Computed values

* N≡Ge3 in place of •Ge≡Ge3 near the (001) Ge/GeO₂ interface, located in Ge, interface 2 at a distance of 1.5 Å: HSE (remark: one site in one model; this method missed its lab check) isotropic hyperfine coupling constant A_iso of the 73Ge nucleus with the most spin density, charge state -1 -207.0 MHz
* reaction Al(dmap)Cl* → Al(dmap)* + Cl* on Al/Cu-terminated θ-CuAl2(101), dmap: 1-dimethylamino-2-propoxide: optB88-vdW//rev-vdW-DF2 (remark: the same calculation in rev-vdW-DF2 missed its lab check) barrier height from the adsorbed reactant to the transition state 0.57 eV
* β-Ga2O3 in C2/m, Zn on Ga's site next to interstitial Li, charge +2, spin 1, on the Ga site with 4 O at a mean 1.84 Å, about Cs symmetry, nucleus: Zn with 4 O at 1.80 to 2.08 Å, 1 Ga at 2.50 Å and 1 Li at 2.50 Å, part of the defect, 2.99 Å from the atom with the most spin: PBEsol on HSE06 geometries ⁶⁷Zn electric quadrupole coupling e²qQ/h -46.2 MHz, net unpaired spin inside the atomic Voronoi polyhedron -0.001 electrons
* W in Im-3m, solute Ag on the (110) surface, unreconstructed, with the step along [1-11], on the vicinal (5 4 -1) surface with terraces 11.6 Å wide, one Ag per 8.2 Å of step, relative to Ag in place of a top-layer W atom in the terrace's middle: GGA-PBEsol (remark: not checked against measurements) substitutional site energy at a step-edge W position -0.50 eV, site energy for substitution of a top-layer W atom at the foot of the step 0.88 eV, site energy of the solute adsorbed at the step, with a bulk reservoir for the extra tungsten atom -0.86 eV, relative energy of the adatom-on-terrace configuration (additional W atom taken at the bulk energy per atom) -0.43 eV
* gas-phase proton-transfer reaction Ta(NH₂)₂I₃ + NH₃ → Ta(NH₂)₃I₂ + HI: ωB97X-D3(BJ) ΔS‡ (298 K, 1 bar, singlet path, vs. separated reactants) -152.8 J/(mol K), ΔZPE‡ (singlet, relative to separated reactants) -9.4 kJ mol⁻¹
* indium gallium oxide (amorphous, 3 In per 1 Ga), Ga atom (bonded to 4 O; 2.92 Å from the defect) at interstitial H (charge -1; as H on metal; nearest metals In at 1.8 Å, In at 2.0 Å, Ga at 2.9 Å, In at 3.1 Å and In at 3.3 Å): HSE06 on r2SCAN geometries (remark: such values missed their lab check; a learned potential made the glass; usually not the lowest form at this charge) C_Q (e²qQ/h) of ⁷¹Ga 28.7 MHz
* initially unpassivated ruthenium (101̄0) surface with iodine adsorbed to an areal density of 13.1 atoms/nm², 0.92 nm² surface cell: r2SCAN+rVV10 (remark: a rebuilt layer, which a real surface needn't reach; its electronic state is in doubt; r2SCAN+rVV10's magnetism here may be an artefact) pre-modification mean Bader charge, lifted surface Ru bonded to 5 added I -0.04 e, average Bader charge after modification on lifted surface Ru bonded to 5 added I 0.61 e
* monoclinic HfO2 in P21/c, F on O's site next to Sc on Hf's site, charge +1, spin 1/2, on the O site with 3 Hf at a mean 2.08 Å, about C1 symmetry: PBEsol on HSE06 geometries spin population summed over all F atoms 0.01 electrons, spin population summed over all Hf atoms -0.05 electrons, spin population summed over all O atoms 1.04 electrons, spin population summed over all Sc atoms -0.01 electrons
* perovskite-type BaTiO₃ in which carbon replaces 1 of the titanium atoms in 8 formula units, space group R3m, zero stress, pseudocubic axes with a ≤ b ≤ c: GGA-PBEsol (remark: not checked against measurements; functionals give different forms of the perovskite cell; includes local shifts around the defects) average polar displacement of Ti along a 0.119 Å, b component of the average Ti polar displacement 0.119 Å, mean Ti polar displacement along the c axis 0.119 Å
* amorphous multicomponent oxide with In, Ga and Zn cations in a mole ratio of 2:3:1, O atom (bonded to 2 In, 1 Ga and 1 Zn at 2.02 to 2.21 Å), pristine, quenched model 3: r2SCAN with semicore states (remark: such values missed their lab check; a learned potential made the glass) oxygen-17 quadrupolar coupling C_Q -2.10 MHz
* amorphous multicomponent oxide with In, Ga and Zn cations in a mole ratio of 4:2:3, O atom (bonded to 3 In; to 3 In and 1 Zn without the defect; 3.51 Å from the defect) at interstitial H (charge +1; as a hydroxyl; nearest metals In at 2.6 Å, In at 2.7 Å, In at 2.8 Å, In at 2.9 Å and Ga at 3.1 Å): LAK on r2SCAN geometries (remark: such values missed their lab check; a learned potential made the glass; the sign means little, as η is near 1) oxygen-17 quadrupolar coupling C_Q -2.78 MHz
* the reaction MoOCl4(g) + 4/3 NH3(g) → Mo(s) + 1/6 N2(g) + NO(g) + 4 HCl(g): CCSD(T) with measured sublimation enthalpies enthalpy change of the reaction at 298 K 3.22 eV